* HfRhSi in Pnma: DFT-r2SCAN C11 328 GPa, C12 141 GPa, C13 125 GPa, C22 303 GPa, C23 163 GPa, C33 342 GPa
* monoclinic Ag5Co2F12 in C2/m, no. 12: r2SCAN+U C44 8.5 GPa, C55 10.5 GPa, C66 15.8 GPa, C15 11.7 GPa, C25 3.8 GPa, C35 -0.6 GPa
* orthorhombic YAu7Al5 in Imm2, no. 44: DFT-r2SCAN C44 40.7 GPa, C55 24.0 GPa, C66 35.1 GPa
* tetragonal sodium europium molybdate in I-4, no. 82: DFT-r2SCAN C11 141 GPa, C12 58.9 GPa, C13 44.8 GPa, C33 123 GPa, C44 31.4 GPa, C66 44.5 GPa